Calculated properties

## ZrAlC$_{2}$ [P4/mmm]
DFT-r2SCAN results
electronic density of states near the Fermi level (within about 0.2 eV): 0.592 states/eV per atom
Fermi-surface average of v$_{F}$: 4.689 10⁵ m/s
shear modulus (VRH average): 108.6 GPa
E$_{Hill}$: 275.2 GPa
elastic constant C$_{11}$: 359.6 GPa
elastic constant C$_{12}$: 128.2 GPa

## ordered Ta$_{0.5}$Nb$_{1.5}$Se [P4mm], +3% (001) biaxial strain, out-of-plane dimension fixed
LDA (VWN) results
electronic density of states near the Fermi level (within about 0.2 eV): 0.589 states/eV per atom

## YNiB$_{2}$ [Amm2], fixed YNiC$_{2}$ cell
LAK results
electronic density of states near the Fermi level (within about 0.2 eV): 0.599 states/eV per atom
Fermi-surface average of v$_{F}$: 2.743 10⁵ m/s

## SrMg$_{3}$La$_{2}$ [P4/mmm]
PBEsol+SOC results
electronic density of states near the Fermi level (within about 0.2 eV): 0.966 states/eV per atom

## TaZr2S6 [P-3m1], on the lattice of TaZr2Se6
r2SCAN+D3(BJ) results
electronic density of states near the Fermi level (within about 0.2 eV): 0.327 states/eV per atom

## ZrAgGa2 [P4/mmm]
r2SCAN+SOC results
electronic density of states near the Fermi level (within about 0.2 eV): 0.330 states/eV per atom

## Sr$_{4}$Zn [I4/m]
optB88-vdW results
electronic density of states near the Fermi level (within about 0.2 eV): 1.170 states/eV per atom

## CrMoPd8 [P4/m], on the lattice of CrMoNi8
WC results
electronic density of states near the Fermi level (within about 0.2 eV): 0.665 states/eV per atom

## Ir$_{3}$Co [Pm$\bar{3}$m], fixed Ir$_{3}$Rh cell
DFT-r2SCAN results
electronic density of states near the Fermi level (within about 0.2 eV): 1.011 states/eV per atom
spin polarization ratio near the Fermi energy: -7.09 %
maximum site-projected spin moment: 2.064 Bohr magnetons
free-carrier plasma energy averaged over all directions: 6.667 eV
bulk resistivity × MFP, directional mean: 5.963 10⁻¹⁶ Ω m²

## VW$_{2}$CN$_{2}$ [C2], at 15 GPa
r2SCAN+D3(BJ)-ATM results
electronic density of states near the Fermi level (within about 0.2 eV): 0.326 states/eV per atom

## Au$_{5}$SiP [P4/mmm]
BLYP results
electronic density of states near the Fermi level (within about 0.2 eV): 0.274 states/eV per atom

## ScGa$_{3}$Al$_{2}$ [P$\bar{3}$m1]
DFT-HSE06 results
electronic density of states near the Fermi level (within about 0.2 eV): 0.193 states/eV per atom

## SrPdPt$_{2}$O$_{6}$ [Cmmm], +4.5% (100) biaxial strain, out-of-plane dimension fixed
AM05 results
electronic density of states near the Fermi level (within about 0.2 eV): 0.351 states/eV per atom

## Hf$_{2}$TiVN$_{2}$ [Pm]
rMS-RPBEl results
electronic density of states near the Fermi level (within about 0.2 eV): 0.437 states/eV per atom

## NbW$_{3}$ [Immm]
DFT-HSE06 results
electronic density of states near the Fermi level (within about 0.2 eV): 0.300 states/eV per atom

## L12 Pd$_{3}$Au
optB88-vdW results
electronic density of states near the Fermi level (within about 0.2 eV): 1.341 states/eV per atom

## MgY2Ag [Fm-3m]
AM05 results
electronic density of states near the Fermi level (within about 0.2 eV): 1.209 states/eV per atom
Fermi-surface average of v$_{F}$: 2.543 10⁵ m/s

## Hf5Ni3 [P4/mmm]
vdW-DF-cx results
electronic density of states near the Fermi level (within about 0.2 eV): 0.913 states/eV per atom

## HfPdAgAl [F$\bar{4}$3m], at 10 GPa
DFT-PBEsol results
electronic density of states near the Fermi level (within about 0.2 eV): 0.373 states/eV per atom
Fermi-surface average of v$_{F}$: 5.289 10⁵ m/s

## TiNbNi$_{2}$Zn$_{2}$ [P$\bar{3}$m1], at 5 GPa
r2SCAN+SOC results
electronic density of states near the Fermi level (within about 0.2 eV): 0.400 states/eV per atom

## antiperovskite La3InO [Pm-3m], at 1.5 GPa
DFT-HSE06 results
electronic density of states near the Fermi level (within about 0.2 eV): 0.471 states/eV per atom

## Sn$_{2}$TiSe$_{4}$S$_{2}$ [C2/m]
rev-vdW-DF2 results
electronic density of states near the Fermi level (within about 0.2 eV): 0.200 states/eV per atom

## Li$_{3}$Tl [Fm$\bar{3}$m], at 3 GPa
HSEsol results
electronic density of states near the Fermi level (within about 0.2 eV): 0.310 states/eV per atom
Fermi-surface average of v$_{F}$: 10.42 10⁵ m/s

## Rh$_{2}$PtNiAl$_{4}$ [R$\bar{3}$m], strained +1.5% in shear between [1$\bar{1}$00] and [0001]
DFT-PBEsol results
electronic density of states near the Fermi level (within about 0.2 eV): 0.572 states/eV per atom
energy relative to the unstrained structure: 0.092 meV/atom
shear component of the stress tensor: 0.170 GPa

## CrMn2Si [Fm-3m], on the lattice of WMn2Si
DFT-r2SCAN results
remark: doubtful
electronic density of states near the Fermi level (within about 0.2 eV): 1.105 states/eV per atom
Fermi-surface average of v$_{F}$: 2.625 10⁵ m/s
spin polarization ratio near the Fermi energy: -49.88 %
maximum site-projected spin moment: 2.939 Bohr magnetons

## TiNbMoCu [F$\bar{4}$3m]
AM05 results
electronic density of states near the Fermi level (within about 0.2 eV): 0.996 states/eV per atom
Fermi-surface average of v$_{F}$: 3.410 10⁵ m/s

## ZrAlSe [P4/nmm]
DFT-HSE06 results
electronic density of states near the Fermi level (within about 0.2 eV): 0.299 states/eV per atom

## TiS [P63/mmc]
DFT-HSE06 results
electronic density of states near the Fermi level (within about 0.2 eV): 0.350 states/eV per atom
Fermi-surface average of v$_{F}$: 3.254 10⁵ m/s

## NbTiMo$_{2}$Si$_{4}$ [Pm]
rev-vdW-DF2 results
electronic density of states near the Fermi level (within about 0.2 eV): 0.570 states/eV per atom

## CrB-type VB [Cmcm]
DFT (LDA) results
electronic density of states near the Fermi level (within about 0.2 eV): 0.312 states/eV per atom
Fermi-surface average of v$_{F}$: 3.971 10⁵ m/s

## FePt$_{5}$ [Cmmm]
SOGGA results
electronic density of states near the Fermi level (within about 0.2 eV): 1.012 states/eV per atom
spin polarization ratio near the Fermi energy: -15.46 %
maximum site-projected spin moment: 3.194 Bohr magnetons

## FePd [I4$_{1}$/amd], biaxial ε$_{∥}$ = +1%, (001) plane
LAK results
electronic density of states near the Fermi level (within about 0.2 eV): 0.851 states/eV per atom
Fermi-surface average of v$_{F}$: 3.166 10⁵ m/s
spin polarization ratio near the Fermi energy: -73.86 %
maximum site-projected spin moment: 3.296 Bohr magnetons
lab value: unstrained FePd (CuAu type, P4/mmm): ordered moment = 2.9 μB (for Fe, ordered state)